Calculated properties

BaSrMn2F12 in R-3m; HSE (remark: doubtful: it includes the strain energy of another functional's geometry); formation energy referenced to the R3̄m phases of SrMnF₆ and BaMnF₆ 0.621 meV atom⁻¹